r2SCAN predicts that orthorhombic Mn3Pd5(010) surface (Cmmm) has a surface energy γ of 1.7 J/m².
r2SCAN+rVV10 gives the (0001) surface of Bi3InS6 (R3m) a surface energy γ of 0.1 J/m².